Simulation summary

r2SCAN predicts that the Σ5 (001) twist grain boundary in bcc Fe (remark: not checked against measurements; r2SCAN probably overstates its magnetism) has a work of decohesion to relaxed, pristine free surfaces of 3.46 J/m2. r2SCAN gives a free-standing 1.78 nm thick (10-10) film of TaN (P-6m2) (14 atomic layers, unlike faces with the top one Ta-terminated, 300 K, current along [1-210]) (remark: not checked against measurements) a G_ball/W (ΔE_F = -0.2 eV) of 9.69 G₀/nm, a G_ball/W (ΔE_F = -0.1 eV) of 10.2 G₀/nm, a G_ball/W (ΔE_F = +0.1 eV) of 8.65 G₀/nm and a G_ball/W (ΔE_F = +0.2 eV) of 7.29 G₀/nm. r2SCAN+rVV10 gives an inhibitor layer of diethyl disulfide (bound by Et2S2 → 2 C2H5S*) on clean Ru(0001) (1.57 nm² cell) (remark: this method missed its lab check on layers' densities and losses) a saturation uptake per unit area, until sites run out or further molecules gain over 2.2 eV less than the first of 2.5 molecules per nm². PBEsol on HSE06 geometries predicts that a defect pair of carbon on the oxygen site and carbon on the oxygen site (C_O–C_O) in quartz (SiO₂) (P3₂21) (charge +1, spin 1/2, about C1 symmetry, nucleus: O with 2 Si at 1.57 to 1.64 Å, 2.98 Å from the atom with the most spin) (remark: this charge is never the stable one) has an isotropic ¹⁷O hyperfine constant A_iso of -2.71 MHz, an electron–nuclear dipolar coupling constant T for ¹⁷O (A∥ = A_iso + 2T) of -6.60 MHz, a quadrupolar coupling constant χ of oxygen-17 of -4.90 MHz and a Voronoi atomic spin population ρ of 0.037 electrons. r2SCAN predicts that an O atom (bonded to 1 Ga and 3 Zn; 3.25 Å from the defect) at interstitial H (charge +1; as a hydroxyl; nearest metals Zn at 2.3 Å, In at 2.3 Å, Zn at 2.4 Å, Ga at 2.7 Å and Zn at 3.0 Å) in amorphous In-Ga-Zn oxide (In:Ga:Zn = 2:1:3) (remark: such values missed their lab check; a learned potential made the glass) has a ¹⁷O NMR quadrupolar coupling parameter C_Q of -1.99 MHz and an EFG asymmetry parameter η of 0.36. r2SCAN+rVV10 predicts that a neutral C atom on Si's site in hydrogen-covered silicon (001)-2×1 surface with its in-plane lattice parameter changed by −3.0% (2.22 nm² cell) has an average bond length between C in the outermost atomic layer and its host neighbors of 1.94 angstrom, a d_mean of the C–host bonds, C in the 2nd atomic layer of 1.94 angstrom, a mean length of the C atom's bonds to the host (in the third atomic layer (between the dimer rows)) of 1.99 Å, a mean length of the C atom's bonds to the host (in the third atomic layer (under a dimer row)) of 1.95 Å, a mean length of the C atom's bonds to the host (in the fourth atomic layer (between the dimer rows)) of 1.99 Å and a mean length of the C atom's bonds to the host (in the fourth atomic layer (under a dimer row)) of 1.96 Å. ωB97M-V/C-PCM//B3LYP-D4 gives the H₃PO₄-promoted aqueous-phase hydrolysis of the Si-N linkage in the Si(CH₃)(NH₂)₂-NHSiH₃ cluster representing SiCN (3 further explicit waters, etchant at 1 mol/L, an alternative to the lowest path found, associative path) (remark: this method missed its lab check; ωB97M-V's Si-N barriers are far below those from measured etch rates) a ΔG‡(25 °C, largest rise from reactants or any earlier minimum) of 62.9 kJ mol⁻¹. r2SCAN-D4//ωB97X-D3(BJ) gives F-atom loss on electron ionization of gaseous CF₂BrCF₂Br (products: CF₂BrCFBr⁺ + F + 2 e⁻) (parent molecule: 1,2-dibromotetrafluoroethane) a 0 K thermochemical limit for the reaction of 13.18 eV. r2SCAN+rVV10//rev-vdW-DF2 predicts that B2* → 2 B* on Mo(110) (remark: not checked against measurements) has a reaction energy at infinite separation of the adsorbed species of 0.21 eV. transition-state theory on optB88-vdW//r2SCAN+rVV10 predicts that the reaction HfCl4 → HfCl3* + Cl* at a full inhibitor layer of aniline (bound by aniline → C6H6N* + ½ H2; 4.5 per nm²) on bare (100) face of TiN (1.78 nm² cell, gas at 10 Pa) (remark: not checked against measurements; from a constrained structure, not a true saddle; other bonds change too; the inhibitors move aside, over an unknown barrier; with estimated vibrations) has a log10 of the net rate per site in s⁻¹ at 150 °C, ignoring competing reactions of -14.9, a log10 of the net rate per site in s⁻¹ at 250 °C, ignoring competing reactions of -12.3 and a log10 of the net rate per site in s⁻¹ at 350 °C, ignoring competing reactions of -10.4. HSE06 gives phosphorus on the indium site (P_In) in ordered In₀.₇₅Al₀.₂₅As (P-43m) (an ordered alloy) a luminescence band width at 300 K for capture of a hole by the defect with charge +1 of 0.27 eV. r2SCAN gives F on O's site in amorphous In-Ga oxide (In:Ga = 2:1) (charge +1, as a fluoride ion, with F bonded to Ga at 2.02 Å, In at 2.14 Å, In at 2.19 Å) (remark: a learned potential made the glass) an ω_max of the defect (harmonic, host fixed) of 480 cm^-1 and a net atomic charge of that F from Bader analysis of -0.80 e. r2SCAN-D4//ωB97X-D3(BJ) predicts that the gas-phase bond fission of WO₂S yielding WO₂ + S (remark: not checked against measurements) has a BDE(0 K) of 4.64 eV. HSE06-D3(BJ)//r2SCAN+rVV10 predicts that the reaction O-H* + Sn(NMe2)4 → O-Sn(NMe2)3* + HNMe2 (first ligand exchange) on hydroxylated rutile SnO₂(110) with 4.7 terminal OH and 4.7 μ-OH per nm² (1.29 nm² cell) (remark: not checked against measurements; other bonds change too; sensitive to the slab's thickness) has a net reaction energy including product desorption, from separated reactants to separated products of -1.14 eV, a reaction energy excluding product desorption (separated reactants to adsorbed products) of -1.86 eV and an energy needed to release the adsorbed product into the gas phase of 0.72 eV. r2SCAN+rVV10 predicts that the etch step (*N)3SiF + H2O(g) → (*N)2SiF(OH) + *NH (H2O breaking the Si-N back bond) on amorphous Si₃N₄ terminated with 4.3 F atoms and 4.3 NH groups per nm² (at the Si that starts bonded to F at 1.58, N at 1.73, N at 1.77 and N at 1.80 Å, whose 1.80 Å bond breaks, 1.16 nm² cell) (remark: not checked against measurements; one patch of a glass that a learned potential made; one site of one small amorphous model; the surface is metastable, as it has a lower form) has a pre-reaction adsorption energy (negative = favorable) of -0.64 eV. B3LYP-D4/C-PCM predicts that the second transition state for HF-assisted hydrolysis of the Si–N bond in the silicon nitride cluster model SiF₃-N(SiH₃)₂ in aqueous solution (3 further explicit waters, etchant at 1 mol/L, associative path; at this point: H transfer) has a silicon–nitrogen separation along the bond to the leaving group of 1.810 angstrom and a modulus of the imaginary frequency ω_i of 824 cm^-1. r2SCAN+rVV10//rev-vdW-DF2 gives Si₂H₆ dissociation (Si₂H₆* → 2 SiH₃*) on the Si termination of IrSi(011) (b < a < c setting) (remark: the same calculation in rev-vdW-DF2 missed its lab check; it probably has a faster way to split; only an estimate, as no saddle converged; further bonds break past the saddle) an energy barrier for the surface reaction from the adsorbed initial state of 0.51 eV and an apparent activation barrier, referenced to the gas-phase reactant of -0.02 eV. r2SCAN on r2SCAN+rVV10 geometries gives a surface Hf atom (bonded to 6 O, and to N of the adsorbate; 1.8 Å below the adsorbate-free surface's top heavy atom) beside the adsorbed product of the step O-Hf(NMe2)3* → O-HfH(NMe2)2* + MeN=CH2 (earlier: Hf(NMe2)4 binds at O-H and loses NMe2 as HNMe2) on hydroxylated monoclinic HfO2(-111), with 2.3 terminal OH and 2.3 bridging OH per nm² (coverage 0.76 per nm²) (remark: the product may have lower forms) a Q_Bader of Hf (ground state) of 2.64 e and a Bader charge of Hf with the core hole (hole charge included) of 2.76 e. HSE06 on r2SCAN+rVV10 geometries predicts that a free-standing (100) film of 3 cation layers cut from body-centred tetragonal (P42/mnm) AlN (indexed on a 5.3 × 5.3 × 3.1 Å cell, bare) (remark: not checked against measurements) has a surface energy per unit area (mean of both faces) of 1.62 J/m2, a total energy minus that of bulk wurtzite (B4, P63mc) of 616.2 meV per cation, an energy of the crystal that it was cut from relative to the bulk wurtzite (P63mc) phase of 66.8 meV per cation and an absolute electrostatic potential energy difference between the vacuum regions on either side of the slab of 0.00 eV. B3LYP-D4/C-PCM with 12 explicit outer waters gives [Cd(HO₂)₂(H₂O)₅] dissolved in water (capped trigonal prismatic, singlet, ligand bound by 2 O, protonated at O ×2; ligand, in any protonation state: peroxide) an average distance from cadmium to the oxygen donor atoms of the ligand of 2.268 angstrom, a Cd–water bond distance (avg.) of 2.517 angstrom, a number of solute–outer water hydrogen bonds with the solute as donor of 9 and a number of H-bonds accepted by the solute from the outer waters of 7. harmonic transition-state theory on rev-vdW-DF2 predicts that the decomposition of adsorbed BH₂OCH(CH₂N(CH₃)₂)(CH₃) to adsorbed BHOCH(CH₂N(CH₃)₂)(CH₃) and adsorbed H over Cu(111) (remark: this method missed its lab check on barriers) has a log₁₀ of the forward rate constant k_f (s⁻¹) at 200 °C of 10.6, a log₁₀ of the forward rate constant k_f (s⁻¹) at 300 °C of 11.1, a log₁₀ of the forward rate constant k_f (s⁻¹) at 400 °C of 11.4, a lg(k_rev/s⁻¹) at 300 °C, site-normalised, unit coverages of 10.6 and a log10 of the reactive sticking coefficient at 300 °C of -1.1. HSE06-D3//r2SCAN+rVV10 predicts that H2S adsorbed on InP(100)-(2×2), ending in P dimers with one H each (coverage 0.72 per nm², intact) (remark: not checked against measurements) has an adsorption energy (negative if bound) of -0.45 eV. HSE06 predicts that an O vacancy in a stack of monoclinic ZrO2(010) between TiN(001) electrodes (6.5 Å from the electrode's outer plane at interface 2, in the monoclinic ZrO2, at a site bonded to 3 Zr, 9.2×10¹³ per cm²) (remark: one site in one model; not checked against measurements) has an E^f at E_F of the metal electrode, vs. O₂ molecules of 6.18 eV, a scavenging energy to move this site's O into the electrode (negative if favourable) (on an inner site of the electrode's N in its middle plane, which is pushed towards the interface or into it) of 7.77 eV, a gettering energy of this site's O at pre-existing N vacancies in the electrode (negative = favorable) of 2.20 eV and an energy change on moving this site's O atom to the closer interface (negative if energetically favorable) of 0.85 eV. TASK on r2SCAN geometries predicts that Si3Ge (P-4m2) with P on 4.17% of the Si sites (1.5×10²¹ cm⁻³) (ordered alloy, periodic array of neutral dopants, site beside 4 Si, at the undoped r2SCAN lattice, site symmetry -42m, no spin-orbit coupling) (remark: not checked against measurements; another form is close in energy, and other methods may prefer it) has a number of conduction electrons per impurity atom of 1.